DFT results

1. Li₇Al₃ (C2/m), fixed Ag₇Al₃ cell: r2SCAN (remark: doubtful) density of states within about 0.2 eV of the Fermi level 0.357 states/eV per atom
2. Mg₂TiPb (P4/mmm), fixed Mg₂TiHg cell: SG4 density of states within about 0.2 eV of the Fermi level 0.607 states/eV per atom, mean Fermi velocity 3.849 10⁵ m/s, shear modulus (Hill average) 54.44 GPa, Young's modulus (Hill average) 135.6 GPa, elastic constant C11 147.3 GPa, elastic constant C12 77.69 GPa
3. Ta₃Ru (P4/mmm), -0.75% biaxial strain parallel to (001): optPBE-vdW density of states within about 0.2 eV of the Fermi level 0.467 states/eV per atom, mean Fermi velocity 5.302 10⁵ m/s, energy relative to the unstrained cell 2.292 meV/atom, mean in-plane stress, positive in tension -2.861 GPa
4. TaNbCo2Si4 (P-4m2): PBEsol density of states within about 0.2 eV of the Fermi level 0.800 states/eV per atom